When Zn2NI [Pnma, #62] is calculated with r²SCAN, the D_calc is 5.69 g/cm³, the formation energy ΔE_cp relative to the most competing phases is -54 meV/atom and the cohesive energy (E_coh) is 2.57 eV/atom.
We ran the Boltzmann equation for a metal (on r2SCAN's electron-phonon coupling, with PBEsol's spin-orbit correction) on Zr3SnO [Cmcm, #63] and found that its conduction-electron mean free path at room temperature calculated with r2SCAN plus any correction for spin-orbit interaction is 2.8 nm, its phonon contribution to the electrical resistivity at room temperature at the r2SCAN level, with any spin-orbit coupling (SOC) correction included is 76.80 μΩ cm, its ρ(300 K) for 8 nm × 8 nm wire (r2SCAN, SOC-corrected where applicable) is 78.1 μΩ cm, its Drude scattering time τ at room temperature is 6.7 fs, its resistivity anisotropy ρ_max/ρ_min (r2SCAN, with any spin-orbit correction) is 1.98 and its minimum over directions of the phonon-limited resistivity ρ at room temperature (r2SCAN, with SOC correction if any) is 63.99 μΩ cm.